With DFT (PBEsol), we obtain for the (100) surface plane of orthorhombic LiYAlSi2 [Imm2, orthorhombic] (thickness t = 4.0 Å) a vacuum work function of 3.4 eV. Experimentally, Sc (hcp, P63/mmc) has a work function of 3.5 eV. Calculations on the (0001) surface plane of hcp Sc (thickness t = 10.3 Å) with DFT (LDA) yield a vacuum work function of 3.6 eV. With DFT (PBE), we obtain for the (100) surface plane of orthorhombic Co2NiSi6 [Immm, orthorhombic] (thickness t = 5.6 Å) a vacuum work function of 4.9 eV. With LDA+SOC, we obtain for a sheet of rhombohedral ReSSe [R3m, rhombohedral] (N = 5 layers) a vacuum work function of 4.5 eV. With DFT (PBEsol), we obtain for the (0001) surface of ilmenite TiFeO3 [R-3] (9.2 Å film) a vacuum work function of 4.3 eV. Calculations on the (010) surface plane of orthorhombic Li2CuO2 [Immm, orthorhombic] (thickness t = 3.7 Å) with DFT (PBE) yield a vacuum work function of 2.7 eV. Calculations on a sheet of BiMoN3 [P4mm] (1 layer) with DFT (LDA) (remark: doubtful) yield a vacuum work function of 8.4 eV. Calculations on the (11-20) surface plane of rhombohedral NiSnSb2 [R3m, rhombohedral] (thickness t = 6.3 Å) with DFT (PBE) yield a vacuum work function of 4.3 eV. In experiments on NiSi (Pnma), the work function is 4.82 eV. Calculations on the (001) surface plane of B20 NiSi [P2_13, cubic] (thickness t = 11.2 Å) with DFT (LDA) yield a vacuum work function of 4.8 eV. Calculations on a sheet of rhombohedral GeGaSbTe4 [R3m, rhombohedral] (1 ML) with DFT (r2SCAN) (remark: doubtful) yield a vacuum work function of 5.0 eV. With DFT (LDA), we obtain for the (001) surface plane of cubic Mg3Ru2 [P4_132, cubic] (thickness t = 5.2 Å) a vacuum work function of 3.6 eV. Calculations on a sheet of GeSb2Te4 [R3m] (2 layers) with rev-vdW-DF2 (remark: doubtful) yield a vacuum work function of 5.3 eV. Calculations on the (010) surface plane of monoclinic FeNiB2 [P2_1/m, monoclinic] (thickness t = 6.0 Å) with DFT (LDA) yield a vacuum work function of 5.5 eV. In experiments on the (110) surface of Fe (Im-3m), the work function is 5 eV (single crystal, (110) face, clean surface). Calculations on the (110) surface of bcc Fe [Im-3m] (5.9 Å film) with DFT (r2SCAN) yield a vacuum work function of 5.0 eV. Calculations on the (11-20) surface plane of rhombohedral ordered In0.5Al0.5N [R-3m, rhombohedral] (thickness t = 9.2 Å) with DFT (PBEsol) yield a vacuum work function of 4.6 eV. With DFT (PBE), we obtain for the (11-20) surface of CoSe [P63/mmc] (5.3 Å film) a vacuum work function of 4.9 eV.